Computed values

r2SCAN meta-GGA gives the amorphous Be2La2O5/GaN heterojunction (remark: a learned potential made the glass) a density ρ of the insulating film of 5.30 g/cm³ and an optical permittivity of the dielectric of 3.81.
r²SCAN+rVV10 gives the NaF(100) (Fm-3m)/AlInP2(100) (P-4m2) [zincblende (110)] interface, lattice match 2 a separation work of 0.546 J/m2, a minimum atom–atom distance between film and substrate of 1.79 Å and an interfacial dipole of -2.65 eV.